Calculated properties

DD-r²SCANH predicts that a substitutional fluorine impurity at the oxygen site (site 1 of 4) in potassium plumbite in P-1 (1 out of 16) (remark: doubtful) has a computed widest gap near the Fermi level of 2.274 eV.
r²SCAN+D3(BJ)-ATM gives a neutral sulfur vacancy (site 2 of 6) in NaYP2S6 in P-1 (periodic cell with 40 atoms) a computed widest gap near the Fermi level of 2.760 eV and a computed gap between filled and empty levels of 2.760 eV.
DFT-HSE06 predicts that Zn substituting for Al in MgAl2O4 spinel in Fd-3m (1 in 16) has a computed widest gap near the Fermi level of 5.684 eV, a computed gap between filled and empty levels of 0.463 eV, a net spin moment of the cell of 1 μB and a largest spin moment on one atom of 0.125 μB.
DFT-HSE06 predicts that ordered Cd0.5Hg0.5S in Pna2_1 has a computed widest gap near the Fermi level of 1.317 eV and a computed gap between filled and empty levels of 1.317 eV.